* amorphous SiO₂ with 4.1 OH per 100 Å² of surface, reaction O-H* + RuO4 → O-RuO3(OH)* at a full inhibitor layer of 1,3-dimethylimidazol-2-ylidene (bound by IMe + H* → C5H9N2*; 0.7 per nm²), 1.45 nm² slab cell, gas phase at 10 Pa: transition-state theory on HSE06-D3(BJ)//r2SCAN+rVV10 (remark: not checked against measurements; its electronic state is in doubt; one patch of a glass that a learned potential made; the product can fall back, so it assumes a further step that takes 1 s; the slab has a lower form; with estimated vibrations) lg(r_net / s⁻¹) per site, competing pathways excluded, T = 150 °C -19.4, lg(r_net / s⁻¹) per site, competing pathways excluded, T = 250 °C -18.1, lg(r_net / s⁻¹) per site, competing pathways excluded, T = 350 °C -17.1
* β-Si3N4(0001) with 6.0 OH and 6.0 NH per nm², reaction O-H* + MoCp2H2 → O-MoH2(C5H5)* + CpH (MoCp2H2 = bis(cyclopentadienyl)dihydridomolybdenum), 1.50 nm² cell, gas at 10 Pa: transition-state theory on optB88-vdW//r2SCAN+rVV10 (remark: r2SCAN+rVV10 missed its lab check on sticking probabilities; the slab has a lower form) lg(r_net / s⁻¹) per site, competing pathways excluded, T = 150 °C -8.0, lg(r_net / s⁻¹) per site, competing pathways excluded, T = 250 °C -6.7, lg(r_net / s⁻¹) per site, competing pathways excluded, T = 350 °C -5.8, lg(r_net / s⁻¹) per site, competing pathways excluded, T = 450 °C -5.1